compound, case, functional, remark, result
wurtzite-type AlN with gadolinium substituted on 33.3% of the cation sites, "film orientation (0001), biaxial strain -3%, one Al32Gd16N48 SQS, switching path: uniform, via layered hexagonal", HSE06 on r2SCAN+rVV10 geometries, not checked against measurements, ΔEsw (switching barrier) 452.9 meV per formula unit
"Y-doped ferroelectric orthorhombic ZrO2 (Pca2_1, 12.5% of cation sites) with charge-compensating vacancies on 3.12% of the O sites and the dopants successively filling adjacent cation planes perpendicular to the a axis", "zero stress, Zr28Y4O62 supercell, homogeneous switching with the polar and spacer layers exchanging roles", DFT (r2SCAN), not checked against measurements; the polar phase is strongly distorted, "ΔEsw (switching barrier) 43.7 meV per formula unit; energy of the polarization-reversed state with respect to the starting state, for a fixed dopant arrangement 31.8 meV per formula unit; ½ΔP on switching, c-axis component 37.8 μC/cm²"
"titanium-doped HfO2 in the polar Pca2_1 phase, Ti on 9.38% of cation sites", "σ = 0, one Hf29Ti3O64 SQS supercell, coherent polarization reversal with polar/spacer layer exchange", HSE06 on r2SCAN+rVV10 geometries, "not checked against measurements; may be too low, as this method's own top may lie elsewhere", ΔEsw (switching barrier) 15.3 meV per formula unit
"Pca2₁ Hf0.5Zr0.5O2 with 12.5% Sb on cation sites, compensated by vacancies on 3.12% of O sites", "σ = 0, one Hf14Zr14Sb4O62 SQS supercell, coherent polarization reversal with polar/spacer layer exchange", DFT (LDA), not checked against measurements, "ΔEsw (switching barrier) 35.0 meV per formula unit; energy of the polarization-reversed state with respect to the starting state, for a fixed dopant arrangement 28.6 meV per formula unit; ½ΔP on switching, c-axis component 43.6 μC/cm²"
wurtzite-type ZnO with magnesium substituted on 50% of the cation sites, "(0001) thin film, +2% epitaxial strain, one Zn24Mg24O48 SQS supercell, lowest unconstrained path found for ferroelectric switching of 48 f.u.", DFT (LDA), not checked against measurements, ΔEsw (switching barrier) 49.7 meV per formula unit
wurtzite-type AlN with gadolinium substituted on 4.17% of the cation sites, "no applied stress, one quasirandom Al46Gd2N48 supercell, single-domain homogeneous reversal by way of the h-BN-type structure", r2SCAN+rVV10, not checked against measurements, "ΔEsw (switching barrier) 235.3 meV per formula unit; energy of the polarization-reversed state with respect to the starting state, for a fixed dopant arrangement 0.0 meV per formula unit"
"polar orthorhombic (Pca2_1) HfO2, La on 6.25% of cation sites, Gd on 6.25% of cation sites, compensating O vacancies on 3.12% of O sites", "σ = 0, Hf28La2Gd2O62 SQS (one configuration), homogeneous P reversal through P4_2/nmc", DFT-PBEsol, not checked against measurements; includes an atom's hop to another site, "ΔEsw (switching barrier) 25.1 meV per formula unit; energy of the polarization-reversed state with respect to the starting state, for a fixed dopant arrangement 4.0 meV per formula unit; ½ΔP on switching, c-axis component 36.9 μC/cm²"
wurtzite-type Al0.67Sc0.33N with yttrium substituted on 8.33% of the cation sites, "(0001) thin film, +2% epitaxial strain, one Al28Sc16Y4N48 SQS supercell, lowest unconstrained path found for ferroelectric switching of 48 f.u.", DFT (r2SCAN), not checked against measurements, ΔEsw (switching barrier) 43.1 meV per formula unit
wurtzite AlN with Zn on 18.8% of the cation sites and compensating vacancies on 6.25% of the N sites, "stress-free, one quasi-random Al39Zn9N45 cell, uniform polarization reversal through the layered hexagonal structure", DFT (r2SCAN), not checked against measurements, "ΔEsw (switching barrier) 185.7 meV per formula unit; energy of the polarization-reversed state with respect to the starting state, for a fixed dopant arrangement 19.7 meV per formula unit"
wurtzite-type GaN with zinc substituted on 12.5% and hafnium on 12.5% of the cation sites, "zero stress, single Ga36Zn6Hf6N48 SQS, lowest-energy unconstrained switching path found, 48 f.u. reversed", DFT (LDA), not checked against measurements, ΔEsw (switching barrier) 93.1 meV per formula unit
polar orthorhombic (Pca21) ZrO2, "(001) film at -2% biaxial strain, uniform polarization reversal with the polar and spacer layers swapping roles", RPA@r2SCAN on r2SCAN+rVV10 geometries, not checked against measurements, ΔEsw (switching barrier) 47.1 meV per formula unit
"Pca2₁ Hf0.5Zr0.5O2 with 12.5% Bi on cation sites, compensated by vacancies on 3.12% of O sites", "zero external stress, single Hf14Zr14Bi4O62 SQS cell, concerted ferroelectric switching by O migration across the cation layers via Pbcm", DFT-PBEsol, not checked against measurements, "ΔEsw (switching barrier) 158.4 meV per formula unit; energy of the polarization-reversed state with respect to the starting state, for a fixed dopant arrangement 28.3 meV per formula unit; ½ΔP on switching, c-axis component 70.4 μC/cm²"
Pca2₁ ZrO2 with Sc on 6.25% and Ta on 6.25% of the cation sites, "σ = 0, Zr28Sc2Ta2O64 SQS (one configuration), homogeneous P reversal through P4_2/nmc", r2SCAN+rVV10, not checked against measurements, "ΔEsw (switching barrier) 45.7 meV per formula unit; energy of the polarization-reversed state with respect to the starting state, for a fixed dopant arrangement -0.9 meV per formula unit; ½ΔP on switching, c-axis component 53.9 μC/cm²"
wurtzite GaN with Lu on 50% of the cation sites, "stress-free, one quasi-random Ga24Lu24N48 cell, uniform polarization reversal through the layered hexagonal structure", DFT-PBEsol, not checked against measurements, "ΔEsw (switching barrier) 115.6 meV per formula unit; energy of the polarization-reversed state with respect to the starting state, for a fixed dopant arrangement 3.6 meV per formula unit; ½ΔP on switching, c-axis component 96.2 μC/cm²"
wurtzite GaN with Ca on 12.5% of the cation sites and Si on 12.5% of the cation sites, "stress-free, one quasi-random Ga36Ca6Si6N48 cell, lowest unconstrained path found for polarization reversal in 48 formula units", DFT (LDA), not checked against measurements, ΔEsw (switching barrier) 89.3 meV per formula unit
"germanium-doped ZrO2 in the polar Pca2_1 phase, Ge on 9.38% of cation sites", "zero external stress, single Zr29Ge3O64 SQS cell, concerted ferroelectric switching by O migration across the cation layers via Pbcm", DFT-PBEsol, not checked against measurements; the polar phase is strongly distorted, "ΔEsw (switching barrier) 158.2 meV per formula unit; energy of the polarization-reversed state with respect to the starting state, for a fixed dopant arrangement -0.6 meV per formula unit; ½ΔP on switching, c-axis component 81.7 μC/cm²"
wurtzite AlN with In on 16.7% of the cation sites, "(0001) film at -3% biaxial strain, one quasi-random Al40In8N48 cell, uniform polarization reversal through the layered hexagonal structure", DFT (LDA), not checked against measurements, "ΔEsw (switching barrier) 716.9 meV per formula unit; energy of the polarization-reversed state with respect to the starting state, for a fixed dopant arrangement 0.4 meV per formula unit; ½ΔP on switching, c-axis component 147.2 μC/cm²"
wurtzite-type GaN with scandium substituted on 25% of the cation sites, "film orientation (0001), biaxial strain +1%, one Ga36Sc12N48 SQS, switching path: uniform, via layered hexagonal", HSE06 on r2SCAN+rVV10 geometries, not checked against measurements, ΔEsw (switching barrier) 340.4 meV per formula unit
polar orthorhombic (Pca21) HfO2 with N on 6.25% of the anion sites and compensating vacancies on 3.12% of the O sites, "no applied stress, Hf32O58N4 supercell, polarity inversion in 32 f.u. via the lowest-energy unconstrained route found", DFT (LDA), not checked against measurements, ΔEsw (switching barrier) 26.3 meV per formula unit
"polar orthorhombic (Pca21) HfO2 with Y on 6.25% of the cation sites, compensating vacancies on 1.56% of the O sites and uncompensated vacancies on 1.56% of the O sites", "stress-free, one quasi-random Hf30Y2O62 cell, uniform polarization reversal with the polar and spacer layers swapping roles", DFT (r2SCAN), not checked against measurements, "ΔEsw (switching barrier) 65.2 meV per formula unit; energy of the polarization-reversed state with respect to the starting state, for a fixed dopant arrangement 9.3 meV per formula unit; ½ΔP on switching, c-axis component 50.9 μC/cm²"
wurtzite-type Al0.75Sc0.25N with yttrium substituted on 8.33% of the cation sites, "(0001) thin film, 0% epitaxial strain, one Al32Sc12Y4N48 SQS supercell, lowest unconstrained path found for ferroelectric switching of 48 f.u.", DFT (r2SCAN), not checked against measurements, ΔEsw (switching barrier) 62.4 meV per formula unit
polar orthorhombic (Pca21) ZrO2 with Ga on 6.25% of the cation sites and F on 3.12% of the anion sites, "stress-free, one quasi-random Zr30Ga2O62F2 cell, uniform polarization reversal through the tetragonal structure", DFT (LDA), not checked against measurements, "ΔEsw (switching barrier) 37.5 meV per formula unit; energy of the polarization-reversed state with respect to the starting state, for a fixed dopant arrangement 25.9 meV per formula unit; ½ΔP on switching, c-axis component 48.5 μC/cm²"
wurtzite-type Al0.67Sc0.33N with lanthanum substituted on 16.7% of the cation sites, "(0001) thin film, +2% epitaxial strain, one Al24Sc16La8N48 SQS supercell, lowest unconstrained path found for ferroelectric switching of 48 f.u.", DFT (r2SCAN), not checked against measurements, ΔEsw (switching barrier) 26.6 meV per formula unit
"cerium-doped Hf0.5Zr0.5O2 in the polar Pca2_1 phase, Ce on 12.5% of cation sites", "zero stress, single Hf14Zr14Ce4O64 SQS, lowest-energy unconstrained switching path found, 32 f.u. reversed", r2SCAN+rVV10, not checked against measurements; may be too low; the saddle is unconfirmed, ΔEsw (switching barrier) 37.8 meV per formula unit
wurtzite-type GaN with lutetium substituted on 8.33% of the cation sites, "(0001) thin film, 0% epitaxial strain, one Ga44Lu4N48 SQS supercell, lowest unconstrained path found for ferroelectric switching of 48 f.u.", r2SCAN+rVV10, not checked against measurements, ΔEsw (switching barrier) 107.6 meV per formula unit
"polar orthorhombic (Pca2_1) ZrO2, Gd on 6.25% of cation sites, Ti on 3.12% of cation sites, compensating O vacancies on 1.56% of O sites", "σ = 0, Zr29Gd2TiO63 SQS (one configuration), homogeneous P reversal through P4_2/nmc", r2SCAN+rVV10, not checked against measurements, "ΔEsw (switching barrier) 19.3 meV per formula unit; energy of the polarization-reversed state with respect to the starting state, for a fixed dopant arrangement 0.1 meV per formula unit; ½ΔP on switching, c-axis component 47.3 μC/cm²"
"Pca2₁ Hf0.5Zr0.5O2 with 6.25% Al on cation sites, compensated by vacancies on 1.56% of O sites", "film orientation (001), biaxial strain +2%, one Hf15Zr15Al2O63 SQS, switching path: uniform, via tetragonal", r2SCAN+rVV10, not checked against measurements; the path passes a structure below both polar states; the tetragonal structure is distorted, ΔEsw (switching barrier) 32.3 meV per formula unit
wurtzite AlN with Hf on 6.25% of the cation sites and compensating vacancies on 2.08% of the cation sites, "stress-free, one quasi-random Al44Hf3N48 cell, uniform polarization reversal through the layered hexagonal structure", DFT (LDA), not checked against measurements, "ΔEsw (switching barrier) 143.5 meV per formula unit; energy of the polarization-reversed state with respect to the starting state, for a fixed dopant arrangement 2.4 meV per formula unit; ½ΔP on switching, c-axis component 129.0 μC/cm²"
"Pca2₁ Hf0.5Zr0.5O2 with 3.12% Ca on cation sites, compensated by vacancies on 1.56% of O sites", "film orientation (111), biaxial strain +1%, one Zr16Hf15CaO63 SQS, switching path: uniform, via tetragonal", HSE06 on r2SCAN+rVV10 geometries, not checked against measurements, ΔEsw (switching barrier) 40.3 meV per formula unit
"polar orthorhombic (Pca2_1) HfO2, La on 6.25% of cation sites, Sc on 6.25% of cation sites, compensating O vacancies on 3.12% of O sites", "σ = 0, Hf28La2Sc2O62 SQS (one configuration), homogeneous P reversal through P4_2/nmc", HSE06 on r2SCAN+rVV10 geometries, "not checked against measurements; the tetragonal structure is no minimum here, so the path may pass by others", ΔEsw (switching barrier) 65.1 meV per formula unit
wurtzite-type AlN with lanthanum substituted on 33.3% of the cation sites, "film orientation (0001), biaxial strain -2%, one Al32La16N48 SQS, switching path: uniform, via layered hexagonal", DFT (LDA), not checked against measurements; the saddle didn't fully converge, ΔEsw (switching barrier) 335.9 meV per formula unit
wurtzite-type AlN with zinc substituted on 8.33% and zirconium on 8.33% of the cation sites, "no applied stress, one quasirandom Al40Zn4Zr4N48 supercell, single-domain homogeneous reversal by way of the h-BN-type structure", DFT-PBEsol, not checked against measurements, "ΔEsw (switching barrier) 155.4 meV per formula unit; energy of the polarization-reversed state with respect to the starting state, for a fixed dopant arrangement 0.6 meV per formula unit; ½ΔP on switching, c-axis component 123.8 μC/cm²"